DFT results

Ni2SnTb2 (Immm) by r²SCAN -> Tb 5d orbital occupancy per atom 2.2, centre of gravity of the occupied Tb 5d states with respect to the Fermi energy -2.36 eV, Ni 3d orbital occupancy per atom 8.9, centre of gravity of the occupied Ni 3d states with respect to the Fermi energy -1.89 eV, Sn 5s orbital occupancy per atom 1.3, centre of gravity of the occupied Sn 5s states with respect to the Fermi energy -8.13 eV
beta-glycine (C2H5O2N) (P2_1) by r2SCAN+rVV10 -> N 2p orbital occupancy per atom 3.8, centre of gravity of the occupied N 2p states with respect to the top of the valence band -6.71 eV
Cl5La4P (C2/m) by r2SCAN+rVV10 -> La 5d orbital occupancy per atom 1.9, centre of gravity of the occupied La 5d states with respect to the Fermi energy -3.09 eV, La 4f orbital occupancy per atom 0.2, centre of gravity of the occupied La 4f states with respect to the Fermi energy -2.96 eV, P 3p orbital occupancy per atom 3.4, centre of gravity of the occupied P 3p states with respect to the Fermi energy -3.16 eV
Si (Cmcm) by r²SCAN -> Si 3p orbital occupancy per atom 2.8, centre of gravity of the occupied Si 3p states with respect to the top of the valence band -2.92 eV
GdMn3O12V4 (R-3) by r2SCAN+U -> V 3d orbital occupancy per atom 3.1, centre of gravity of the occupied V 3d states with respect to the top of the valence band -2.93 eV, O 2p orbital occupancy per atom 5.0, centre of gravity of the occupied O 2p states with respect to the top of the valence band -4.71 eV
zero-dimensional perovskite Br6Cs4Pb (R-3c) by r2SCAN+rVV10 -> Cs 5p orbital occupancy per atom 6.0, centre of gravity of the occupied Cs 5p states with respect to the top of the valence band -6.95 eV, Pb 6s orbital occupancy per atom 1.9, centre of gravity of the occupied Pb 6s states with respect to the top of the valence band -6.20 eV, Pb 6p orbital occupancy per atom 1.4, Br 4p orbital occupancy per atom 5.7
S4Y6Zn (Cmcm) by r²SCAN -> Y 4d orbital occupancy per atom 2.2, centre of gravity of the occupied Y 4d states with respect to the Fermi energy -2.86 eV, Zn 3d orbital occupancy per atom 9.9, centre of gravity of the occupied Zn 3d states with respect to the Fermi energy -7.07 eV, S 3p orbital occupancy per atom 4.6, centre of gravity of the occupied S 3p states with respect to the Fermi energy -5.40 eV
AuPd2Te3 (P-3m1) by r²SCAN -> Pd 4d orbital occupancy per atom 9.2, centre of gravity of the occupied Pd 4d states with respect to the Fermi energy -3.16 eV, Au 5d orbital occupancy per atom 9.8, centre of gravity of the occupied Au 5d states with respect to the Fermi energy -3.50 eV, Te 5s orbital occupancy per atom 1.8, centre of gravity of the occupied Te 5s states with respect to the Fermi energy -11.40 eV
Al2LaPt2 (I4/mmm) by r²SCAN -> Al 3p orbital occupancy per atom 2.1, centre of gravity of the occupied Al 3p states with respect to the Fermi energy -3.68 eV
BaFe3Ge2 (P63/mmc) by r²SCAN -> Ba 5p orbital occupancy per atom 6.0, centre of gravity of the occupied Ba 5p states with respect to the Fermi energy -13.69 eV, Fe 3d orbital occupancy per atom 6.8, centre of gravity of the occupied Fe 3d states with respect to the Fermi energy -2.68 eV, Ge 4s orbital occupancy per atom 1.6, centre of gravity of the occupied Ge 4s states with respect to the Fermi energy -8.80 eV
AlIrPdZr (F-43m) by r²SCAN -> Al 3p orbital occupancy per atom 2.3, centre of gravity of the occupied Al 3p states with respect to the Fermi energy -3.84 eV
La3CuAu2In3 (P-62m) by r²SCAN -> Au 5d orbital occupancy per atom 9.5, centre of gravity of the occupied Au 5d states with respect to the Fermi energy -5.14 eV, In 5s orbital occupancy per atom 1.2, centre of gravity of the occupied In 5s states with respect to the Fermi energy -5.55 eV, In 5p orbital occupancy per atom 2.3, centre of gravity of the occupied In 5p states with respect to the Fermi energy -2.27 eV